DFT results

We ran PBEsol on the (11-20) surface of FeNiTe2 (P-3m1) (7.8 Å film) (remark: doubtful) and found that its density of electronic states g(E) within roughly 0.2 eV on either side of the Fermi level is 0.855 states/eV per atom.
When a (100) slab of Ru3Ir (No. 44) (d_slab = 4.0 Å) is calculated with PBEsol, the density of electronic states g(E) within roughly 0.2 eV on either side of the Fermi level is 1.630 states/eV per atom.
When a (100) slab of ordered MnSi0.5Ge0.5 (No. 4) (d_slab = 4.6 Å) is calculated with PBE, the density of electronic states g(E) within roughly 0.2 eV on either side of the Fermi level is 0.655 states/eV per atom, the spin polarization near the Fermi level is -18.01 % and the largest single-site spin moment (m_max) is 2.750 Bohr magnetons.
We ran PBE on a (11-20) slab of VTiCN (No. 160) (d_slab = 7.4 Å) and found that its density of electronic states g(E) within roughly 0.2 eV on either side of the Fermi level is 0.550 states/eV per atom.
When a (101) slab of Zr4AuP (No. 124) (d_slab = 6.2 Å) is calculated with PBEsol, the density of electronic states g(E) within roughly 0.2 eV on either side of the Fermi level is 1.164 states/eV per atom.
We ran LDA on a sheet of alpha-TiCl3 (R-3) (1 layer) and found that its density of electronic states g(E) within roughly 0.2 eV on either side of the Fermi level is 0.691 states/eV per atom, its spin polarization near the Fermi level is 96.25 % and its largest single-site spin moment (m_max) is 0.784 Bohr magnetons.
When a (11-20) slab of anti-CdCl2-type Y2C (d_slab = 5.3 Å) is calculated with LDA, the density of electronic states g(E) within roughly 0.2 eV on either side of the Fermi level is 1.226 states/eV per atom.
When a (001) slab of face-centered cubic Li (d_slab = 19.4 Å) is calculated with revPBE, the density of electronic states g(E) within roughly 0.2 eV on either side of the Fermi level is 0.491 states/eV per atom.